Simulation summary

## as-grown Ge:Al (Al concentration 10^20.03 cm⁻³, growth at 850 °C)
VASP (PBEsol) results
remark: an upper limit
log10 of the compensating charge density in cm⁻³: 12

## silicon alloyed with 20% germanium and grown at 600 °C with 10^18.8 gallium atoms per cubic centimeter
VASP (PBEsol with hybrid band edges) results
remark: an upper limit
log10 of the compensating charge density in cm⁻³: 12

## as-grown Ge:Ga (Ga concentration 10^20.08 cm⁻³, growth at 800 °C)
VASP (PBEsol) results
remark: an upper limit
log10 of the compensating charge density in cm⁻³: 12

## 4H-SiC, doped with 10^17 cm⁻³ Al, grown at 1400 °C with anion share 0.7
HSE06 defect energies in mass action results
remark: an upper limit
log10 of the compensating charge density in cm⁻³: 12

## as-grown Si:Ga (Ga concentration 10^20.12 cm⁻³, growth at 600 °C)
Our DFT code (r²SCAN) results
remark: an upper limit
log10 of the compensating charge density in cm⁻³: 12

## BP doped to 10^17 cm⁻³ with beryllium and grown at 1100 °C with the anion chemical potential a fraction 0.5 of the way from the anion-poor to the anion-rich limit
Our DFT code (r²SCAN) results
remark: an upper limit
log10 of the compensating charge density in cm⁻³: 12

## MoS2–WS2 alloy (25% WS2) doped with Ta to 10^18.5 cm⁻³, grown at 800 °C, anion share 0.6 and a hydrogen partial pressure of 10^−4 bar, with a post-growth anneal at 675 °C
Our DFT code (r²SCAN) results
remark: hydrogen from H2 or its compound with the anion, whichever gives it the lower chemical potential; an upper limit
log10 of the compensating charge density in cm⁻³: 12

## GaAs, doped with 10^17.4 cm⁻³ Mg, grown at 600 °C with anion share 0.5
VASP (PBEsol) results
remark: an upper limit
log10 of the compensating charge density in cm⁻³: 12